- HfO2 (Pca2_1), polar orthorhombic structure with a > c > b, (110) plane sheared in the [001] direction, all other stresses relaxed to zero: r2SCAN meta-GGA true stress in shear at 1.4% strain 1.38 GPa, true stress in shear at 3.5% strain 3.41 GPa, true stress in shear at 5.2% strain 5.00 GPa, true stress in shear at 6.1% strain 5.72 GPa, true stress in shear at 7% strain 6.38 GPa, true stress in shear at 8.8% strain 7.24 GPa
- Al2Pt (Fm-3m), fluorite structure, (001)[110] shear, other stress components relaxed: r2SCAN meta-GGA (remark: past the first instability in r2SCAN) true stress in shear at 31.5% strain 11.4 GPa, true stress in shear at 35% strain 13.5 GPa, true stress in shear at 38.5% strain 15.5 GPa, true stress in shear at 42% strain 17.1 GPa, true stress in shear at 42.9% strain 17.1 GPa
- LiF (Fm-3m), sheared along [11-2] on (111), cell otherwise free to relax: RPBE (remark: past the first instability in r2SCAN) true stress in shear at 42% strain 6.43 GPa
- SiC (F-43m), sheared along [110] on (001), cell otherwise free to relax: DFT (PBEsol) true stress in shear at 21% strain 42.9 GPa, true stress in shear at 24.5% strain 46.7 GPa, true stress in shear at 28% strain 49.3 GPa, true stress in shear at 29.8% strain 49.4 GPa, true stress in shear at 30.6% strain 48.9 GPa, true stress in shear at 31.5% strain 47.3 GPa
- TiBaO3 (P4mm), tetragonal perovskite, (010)[101] shear, other stresses relaxed: r2SCAN meta-GGA (remark: in r2SCAN the structure is unstable, or nearly so, even before it's strained; the structure may change to another form before the highest stress) true stress in shear at 1.92% strain 1.50 GPa, true stress in shear at 2.4% strain 2.07 GPa, true stress in shear at 3.5% strain 3.16 GPa, true stress in shear at 7% strain 6.42 GPa, true stress in shear at 10.5% strain 8.85 GPa, true stress in shear at 14% strain 10.1 GPa
- GaAs (F-43m), ordered alloy formed by replacing 1 out of every 8 Ga atoms with Cd, cell formula Ga7CdAs8, SG F-43m, charge 0, shear plane (111), shear direction [11-2], other σij = 0: DFT (PBEsol) true stress in shear at 21% strain 3.84 GPa, true stress in shear at 24.5% strain 4.16 GPa, true stress in shear at 28% strain 4.38 GPa, true stress in shear at 31.5% strain 4.45 GPa, true stress in shear at 35% strain 4.32 GPa
- Ru (P63/mmc), in shear on (11-20) along [0001], other stresses relaxed: DFT (PBEsol) true stress in shear at 1.4% strain 2.88 GPa, true stress in shear at 3.5% strain 7.13 GPa, true stress in shear at 7% strain 13.7 GPa, true stress in shear at 10.5% strain 18.6 GPa
- Mo3Si (Pm-3n), Cr3Si-type, (011)[100] shear, other stress components relaxed: RPBE true stress in shear at 21% strain 19.0 GPa, true stress in shear at 24.5% strain 20.4 GPa
- Ti5Si3 (P6_3/mcm), Mn5Si3-type, (01-10)[0001] shear, other stress components relaxed: RPBE true stress in shear at 21% strain 15.6 GPa, true stress in shear at 23.5% strain 16.1 GPa, true stress in shear at 24.5% strain 16.0 GPa, true stress in shear at 25.4% strain 15.8 GPa, true stress in shear at 26.2% strain 15.2 GPa, true stress in shear at 28% strain 13.9 GPa
- Ge (Fd-3m), ordered alloy formed by replacing 1 out of every 16 Ge atoms with P, cell formula Ge15P, SG F-43m, charge 0, shear plane (111), shear direction [11-2], other σij = 0: DFT (PBEsol) true stress in shear at 21% strain 3.71 GPa, true stress in shear at 24.5% strain 3.92 GPa, true stress in shear at 25.8% strain 3.93 GPa, true stress in shear at 28% strain 3.89 GPa, true stress in shear at 31.5% strain 3.83 GPa, true stress in shear at 35% strain 3.86 GPa
- WC (P-6m2), WC-type structure, under a constant hydrostatic tension of 2 GPa, in shear on (0001) along [1-100], other stresses relaxed, stress and strain counted from the hydrostatic state: RPBE true stress in shear at 15.3% strain 32.3 GPa, true stress in shear at 17.5% strain 31.2 GPa
- HfS2 (P-3m1), 1T polytype, in shear on (0001) along [-1100], other stresses relaxed: rev-vdW-DF2 (remark: the indices depend on the axes' setting, which may be turned 180° about c from the usual one) true stress in shear at 1.4% strain 0.16 GPa, true stress in shear at 3.5% strain 0.39 GPa, true stress in shear at 7% strain 0.73 GPa, true stress in shear at 8.8% strain 0.84 GPa, true stress in shear at 10.5% strain 0.90 GPa, true stress in shear at 12.1% strain 0.91 GPa
- InP (F-43m), ordered alloy formed by replacing 1 out of every 8 In atoms with Cd, cell formula In7CdP8, SG F-43m, charge 0, shear plane (111), shear direction [11-2], other σij = 0: r2SCAN meta-GGA true stress in shear at 21% strain 3.19 GPa, true stress in shear at 24.5% strain 3.51 GPa, true stress in shear at 28% strain 3.78 GPa, true stress in shear at 31.5% strain 4.01 GPa, true stress in shear at 35% strain 4.18 GPa, true stress in shear at 38.5% strain 4.32 GPa
- NiAl3 (Pnma), cementite-type structure, axes c < a < b, in shear on (010) along [100], other stresses relaxed: r2SCAN meta-GGA true stress in shear at 21% strain 11.8 GPa, true stress in shear at 22.8% strain 11.7 GPa, true stress in shear at 24.5% strain 11.0 GPa
- WSe2 (P6_3/mmc), 2H, relaxed (pure) shear in the (0001)[2-1-10] system: optB88-vdW true stress in shear at 8.8% strain 0.47 GPa, true stress in shear at 10.5% strain 0.39 GPa
- ZnSe (F-43m), sheared along [1-10] on (111), cell otherwise free to relax: DFT (PBEsol) true stress in shear at 42% strain 4.49 GPa